DFT results

(110) tetragonal Au1 Fe1 Pd2 surface (P4/mmm), t_film = 3.9 Å
functional: hybrid DFT (HSE06)
N(E) within ~0.2 eV of EF: 0.382 states/eV per atom
spin polarization near the Fermi level: -17.83 %

WMoS2Se2 (Pmn21), Sc substituting for W, 1 in 4
functional: mBEEF
remark: doubtful: the moment doesn't fit the electron count, so bands are partly filled on this k-mesh
net spin magnetization integrated over the cell: 2.078 μ_B
largest single-site spin moment (m_max): 0.410 μ_B

Au2 Cu2 Pd1 Zn2, (001)-cut slab, thickness ≈ 12 Å, indices referred to the ordered cell
functional: SG4
remark: doubtful
N(E) within ~0.2 eV of EF: 0.310 states/eV per atom

(112̄0) trigonal Be2 Li1 Na1 P2 surface (P3̄m1), t_film = 7.3 Å
functional: DFT (LDA)
valence band maximum below the vacuum level: 4.8 eV